Computed values

crystal & symmetry & case & theory & remark & substitution energy [eV] \\
\hline
Mo1 S2 Se2 Ta1 & No. 156 & Cl incorporated on the S sublattice ($\mathrm{Cl_{S}}$) (next to 3 Mo), under -1.5% of biaxial strain in the (0001) plane, 1 in 8 & MACE-MPA-0 (machine-learned potential) & doubtful: it includes the strain energy of another functional's geometry & 0.8 \\
TiSi2-type RuAl$_{2}$ & - & Zn incorporated on the Al sublattice ($\mathrm{Zn_{Al}}$), 1 in 16 & WC & doubtful: it includes the strain energy of another functional's geometry & 1.1 \\
ordered Ge$_{0.0625}$Si$_{0.9375}$ & No. 8 & P incorporated on the Si sublattice ($\mathrm{P_{Si}}$) (site 3 of 15), 1 in 45 & DFT-PBEsol & doubtful & 0.2 \\
ordered Sn$_{0.25}$Si$_{0.25}$Ge$_{0.5}$ & No. 156 & In incorporated on the Sn sublattice ($\mathrm{In_{Sn}}$) (site 3 of 3), 1 in 9 & DFT-r2SCAN & doubtful: it includes the strain energy of another functional's geometry & 0.2 \\
ordered InAs$_{0.5}$Sb$_{0.5}$ & No. 115 & Sn incorporated on the As sublattice ($\mathrm{Sn_{As}}$), 1 in 8 & PET-OMat-S (machine-learned potential) & - & 0.8 \\
ordered Mg$_{0.5}$Cd$_{0.5}$S & No. 166 & Al incorporated on the Cd sublattice ($\mathrm{Al_{Cd}}$), 1 in 7 & DFT (LDA) & doubtful: it includes the strain energy of another functional's geometry & -0.5 \\
N1 Ni2 Zr4 & No. 227 & Sn incorporated on the Zr sublattice ($\mathrm{Sn_{Zr}}$) (6-fold site), 1 in 16 & MACE-MPA-0 (machine-learned potential) & - & -0.4 \\
Ru1 Te1 Ti1 & No. 216 & Se incorporated on the Te sublattice ($\mathrm{Se_{Te}}$), 1 in 8 & DFT-PBEsol & - & 0.2 \\